| formula | symmetry | system | theory | remark | result |
|---|---|---|---|---|---|
| tetragonal Co<sub>2</sub>ZrSr | P4/mmm | fixed CaZrCo<sub>2</sub> cell | DFT-PBEsol | - | density of states within about 0.2 eV of the Fermi level 0.689 states/eV per atom; mean Fermi velocity 2.348 10⁵ m/s; spin polarisation near the Fermi level -0.03 %; largest spin moment on one atom 0.252 μB |
| monoclinic InCuY | C2/m | - | DFT (LDA) | - | density of states within about 0.2 eV of the Fermi level 0.600 states/eV per atom |
| tetragonal SnAu | I4/mmm | - | DFT-PBEsol | - | density of states within about 0.2 eV of the Fermi level 0.440 states/eV per atom; Drude plasma energy (mean over directions) 9.199 eV; Drude plasma energy (in the basal plane) 9.272 eV; Drude plasma energy (along c) 9.050 eV; resistivity times mean free path, ρλ (mean over directions) 7.681 10⁻¹⁶ Ω m²; resistivity times mean free path, ρλ (in the basal plane) 7.516 10⁻¹⁶ Ω m² |
| tetragonal CuZrY | P4/nmm | - | rMS-RPBEl | - | density of states within about 0.2 eV of the Fermi level 0.763 states/eV per atom |
| orthorhombic ZnAgPt<sub>2</sub> | Pmm2 | - | hybrid DFT (HSE06) | - | density of states within about 0.2 eV of the Fermi level 0.276 states/eV per atom; mean Fermi velocity 9.394 10⁵ m/s |
| Ti2NAs | P63/mmc | - | DFT (LDA) | - | density of states within about 0.2 eV of the Fermi level 0.381 states/eV per atom |
| trigonal CrHfC | P3m1 | - | rMS-RPBEl | - | density of states within about 0.2 eV of the Fermi level 0.585 states/eV per atom; mean Fermi velocity 2.619 10⁵ m/s; spin polarisation near the Fermi level -31.17 %; largest spin moment on one atom 1.968 μB |
| tetragonal Ba<sub>2</sub>SbZnN | P4/mmm | - | hybrid DFT (HSE06) | doubtful | density of states within about 0.2 eV of the Fermi level 0.550 states/eV per atom |